When Al interstitial at the 1/2⟨110⟩ edge dislocation in Al (space group Fm-3m) (1/2⟨110⟩(111) slip system, dislocation line along ⟨112⟩, one defect every 9.8 Å along the dislocation) is calculated with PBEsol, the core-centre distance of the minimum-energy site is 1.2 Å and the Voronoi excess volume of its most favourable core site before segregation is 4.2 %.

When Mg_Ir at the 60° 1/2⟨110⟩ dislocation in Ir (space group Fm-3m) (1/2⟨110⟩(111) slip system, dislocation line along ⟨110⟩, one defect every 8.1 Å along the dislocation) is calculated with PBEsol, the core-centre distance of the minimum-energy site is 3.6 Å.